Simulation summary

Al₉NbZr₂ [C2/m] was studied in r2SCAN, where its density equals 4.262 g cm⁻³, its average distance from each atom to its closest neighbor equals 2.738 Å, its lattice parameter a equals 14.13 Å, its unit cell dimension b equals 5.514 Å, its length of lattice vector c equals 5.218 Å and its β (conventional cell) equals 96.84 degrees.

Within PBEsol, N₂NbV [P321] is found to have a density of 6.987 g cm⁻³, an average distance from each atom to its closest neighbor of 1.995 Å, a lattice parameter a of 5.046 Å, a length of lattice vector c of 5.557 Å and a V-site bond distance averaged over the first neighbor shell of 2.055 Å.